ωB97X-D3(BJ) run on gaseous HfCl4(CO)⁻, doublet, anion of: carbonyltetrachlorohafnium finished: ZPE = 0.310 eV, harmonic frequency of the softest vibrational mode = 24 1/cm, maximum harmonic vibrational wavenumber = 1999 1/cm
r2SCAN+rVV10 run on bare Si(100), with buckled dimers (p(2×2)), C atom (bonded to 3 H and In; one of 3 alike) of intact adsorbed InMe3, coverage 0.85 per nm² (remark: at best metastable, as a reacted form is lower) finished: d(C–H) = 1.09 Å, d(C–In) = 2.21 Å, height above the topmost non-hydrogen atom of the adsorbate-free surface = 1.9 Å
HSE06 ΔSCF on r2SCAN geometries run on amorphous InGaZnO₄ with a low mass density of 5.24 g cm⁻³, In atom (neighbours O at 2.03, 2.08, 2.09, 2.17 and 2.36 Å; nearest metal Zn at 3.03 Å; 2.63 Å from the defect) at interstitial H (charge +1; as a hydroxyl; nearest metals Ga at 2.3 Å, Zn at 2.5 Å, In at 2.6 Å, Ga at 2.8 Å and Zn at 3.4 Å) (remark: not checked against measurements; a learned potential made the glass; includes a lasting rearrangement of the glass; without the cell's charged background, about 0.2 eV higher per unit of positive charge) finished: XPS chemical shift ΔE_b of the In 3d level relative to its mean in the defect-free film = 0.14 eV
HSE06 on r2SCAN geometries run on amorphous In-Ga oxide (In:Ga = 2:1), Ga atom (bonded to 4 O at 1.81 to 1.89 Å), defect-free, quenched sample 2 (remark: such values missed their lab check; a learned potential made the glass) finished: quadrupole interaction constant C_Q of the ⁷¹Ga nucleus = -17.0 MHz
harmonic transition-state theory on rev-vdW-DF2 run on the reaction CH3C(C)CHC(C)C* → CH3C(C)CHCC* + C* on Ru(0001) (remark: this method missed its lab check on barriers) finished: 200 °C forward rate constant, log10(k/s⁻¹) = 4.0, 300 °C forward rate constant, log10(k/s⁻¹) = 5.7, 400 °C forward rate constant, log10(k/s⁻¹) = 6.9, 300 °C reverse rate constant per site at unit coverages, log10(k/s⁻¹) = 2.8
transition-state theory on optB88-vdW//r2SCAN+rVV10 run on bare W(110), Mo(CO)6 adsorbed on a full inhibitor layer of iodoethane (bound by EtI → C2H4* + I* + ½ H2; 2.7 per nm²), 1.48 nm² cell (remark: not checked against measurements; with estimated vibrations) finished: log10 of the molecular desorption rate constant in s⁻¹ at 150 °C = 11.4, log10 of the molecular desorption rate constant in s⁻¹ at 250 °C = 12.3, log10 of the molecular desorption rate constant in s⁻¹ at 350 °C = 13.0
PBEsol on r2SCAN+rVV10 geometries run on a shorted capacitor of polar (Pca21) Hf0.5Zr0.5O2 (001) between Cu(111) electrodes, 8 cation planes thick, ordered alloy, fcc Cu strained to fit the film, abrupt single-domain model, polarization counted from cubic fluorite (remark: the same calculation in r2SCAN+rVV10 missed its lab check; includes any change in the interface's bonding) finished: change in electron Schottky barrier height on polarization reversal (P away from minus toward the electrode) = -0.42 eV
r2SCAN+rVV10 run on bare RuAl(110), C atom (bonded to O and Cr; one of 2 alike) of intact adsorbed Cr(CO)6, coverage 1.00 per nm² (remark: at best metastable, as a reacted form is lower) finished: d(C–O) = 1.15 Å, d(C–Cr) = 1.85 Å, height above the topmost non-hydrogen atom of the adsorbate-free surface = 3.5 Å
transition-state theory on HSE06-D3(BJ)//r2SCAN+rVV10 run on otherwise H-covered AlN(0001), reaction GaCH3(g) + NH2* → NH(GaH(CH3))* (insertion in a surface bond) at a surface Al atom, H on three top atoms in four, a neighbouring Al bears H, 1.00 nm² cell (remark: not checked against measurements; a higher saddle may lie on the way; the surface rearranged as it relaxed) finished: log10 of the rate in s⁻¹ per unoccupied site for gas-phase reactant at 1 Torr crossing the barrier at 1100 °C = 2.0, log10 of the rate in s⁻¹ per unoccupied site for gas-phase reactant at 1 Torr crossing the barrier at 1350 °C = 2.2, log10 of the rate in s⁻¹ per unoccupied site for gas-phase reactant at 1 Torr crossing the barrier at 1600 °C = 2.3
r²SCAN run on SnS-type SnSe monolayer, armchair lattice constant changed by +4%, zigzag unchanged, internal coordinates relaxed from a polar input structure (remark: not checked against measurements) finished: in-plane lattice constant along armchair = 4.793 Å, zigzag lattice parameter a_zz = 4.158 Å, out-of-plane distance Δz between the two surface atomic planes = 2.91 Å, cation off-centering along the armchair direction = 0.548 Å, in-plane dipole moment per unit area (2D polarization) = 385 pC/m, metal-ion effective charge averaged over its polar off-centering = 4.4 e
LAK with a full core hole on r2SCAN geometries run on amorphous indium gallium zinc oxide with an atomic ratio of In:Ga:Zn = 1:1:4, hydroxyl's O at interstitial H (charge +1) (remark: such values missed their lab check; a learned potential made the glass; some sites include a lasting rearrangement of the glass) finished: site-averaged O K-edge NEXAFS centroid for the 4 atoms with a first coordination shell of 1 In and 2 Zn (528–548 eV window, 1 eV broadening, calibrated to the experimental peak position of ZnO) = 539.49 eV, centroid of the O K-edge X-ray absorption spectrum between 528 and 548 eV, broadened by 1 eV, aligned to the experimental peak of ZnO and averaged over the 3 sites where O is coordinated by 3 Zn = 539.43 eV, site-averaged O K-edge onset shift ΔE_onset (15 sites, relative to the same atom in the defect-free cell) = 1.86 eV, lowest value over 15 sites of the oxygen K-edge X-ray absorption onset shift, referenced to the same atom without the defect = 1.25 eV, defect-induced shift of the O K-edge XAS onset for the same atom (highest of 15 sites) = 2.50 eV, standard deviation (1σ) of the O K-edge absorption onset shift over 15 sites = 0.31 eV
RPBE run on tetragonal V₃B₂ (P4/mbm) (remark: not checked against measurements) finished: λ_e-ph = 0.178, transport electron-phonon coupling constant λ_tr along a = 0.182, transport EPC constant λ_tr (c axis) = 0.180, logarithmic mean phonon energy, ω_log = 39.5 meV
ωB97M-V/SMD//B3LYP-D4 run on aqueous cleavage of the Si-H bond of Si(OH)-H on an edge of a ten-atom cage cut from silicon and capped with H, as on a (100) face (a cluster model of silicon) by water, pure water, 3 explicit water molecules added, via the associative pathway (remark: this method missed its lab check) finished: Gibbs energy of activation at 25 °C taken as the largest increase from the reactants or any preceding minimum = 106.6 kJ/mol, log10 of the pseudo-first-order Eyring rate constant per bond in s⁻¹ at 25 °C in pure water = -5.9
r2SCAN+rVV10 run on Sn-substituted Pca2₁ ZrO₂, 6.25% of cation sites, unstressed, one Zr₃₀Sn₂O₆₄ special quasi-random structure, single-domain, long axis labelled 1, positive 3 along the polarization relative to the fluorite parent phase (remark: not checked against measurements) finished: C44 = 87 GPa, C55 = 82 GPa, C66 = 123 GPa
HSE06 (relaxed in HSE06) run on absorbed moisture (a single H2O, molecular or as two -OH groups) in amorphous indium-gallium-zinc oxide with a metal atom ratio of 4:2:3, at a site beside a void where it rests at charge 0 as two hydroxyls, with O bonded to Zn at 2.12 Å, In at 2.18 Å, In at 2.21 Å, and O bonded to In at 2.19 Å, In at 2.25 Å, In at 2.43 Å, Fermi level at the conduction band minimum, against water vapour (remark: a learned potential made the glass; not checked against measurements, and a related check on crystals missed; without dispersion; one site in one model) finished: formation energy at charge 0 = -0.90 eV
HSE06 (partly with r2SCAN force constants) + T-matrix and Boltzmann transport run on c-BN, substitutional chlorine impurity at the nitrogen site, q = +1, S = 1/2, no scattering by free electrons or holes (remark: the same calculation in r2SCAN missed its lab check on dopants that give free carriers; the defect's scattering is probably a little low; leaves out scattering by the defect's spin or reorientation) finished: defect concentration at which κ_latt(300 K) is 10% below its defect-free value = 4.9e+18 per cm³, defect concentration at which κ_latt(300 K) is 50% below its defect-free value = 9.1e+19 per cm³